Within PBEsol, LuSc₂InGaN₅ (Imm2) is found to have an electron effective mass m* of 0.72 m_e.

Within SCAN+rVV10, ScZn2SbSO5 (P1) is found to have a hole conductivity effective mass (directional harmonic mean) of 1.291 m_e.